orthopyroxene magnesium metagermanate, O interstitial, in the growth that favours it most; r²SCAN with HSE06 band edges; ΔHf (EF = E_VBM + Eg/2): 3.14 eV